Calculated properties

Within hybrid DFT (HSE06), an In_Hf center in ferroelectric orthorhombic HfO2 (charge 0, spin 1/2, about C1 symmetry, nucleus: O with 2 Hf at 2.04 to 2.14 Å, 1 O at 2.32 Å and 1 In at 2.47 Å, with the most spin) (remark: a lower, rearranged state exists; the electron may be partly the host's own) is found to have a ¹⁷O hyperfine coupling (A_xx + A_yy + A_zz)/3 of -43.3 MHz, a uniaxial hyperfine constant b of the oxygen-17 nucleus (A∥ = a + 2b) of -85.4 MHz, a quadrupolar coupling constant χ of oxygen-17 of -9.59 MHz, an EFG asymmetry parameter η of 0.31, a Voronoi spin population of the atom of 0.538 electrons and a s contribution to the site's PAW-sphere spin magnetisation of 0.009 electrons.

The (Hf_Al–Ca_Al) defect complex in sapphire (Al2O3) (charge -1, spin 1/2, about C3 symmetry, nucleus: O with 4 Al at 1.86 to 1.98 Å, 3.41 Å from the atom with the most spin, mean of 3 alike) was studied in DD-PBE0 on HSE06 geometries, where its ¹⁷O hyperfine coupling (A_xx + A_yy + A_zz)/3 equals -7.77 MHz, its uniaxial hyperfine constant b of the oxygen-17 nucleus (A∥ = a + 2b) equals -0.92 MHz, its quadrupolar coupling constant χ of oxygen-17 equals 2.26 MHz and its Voronoi spin population of the atom equals 0.016 electrons.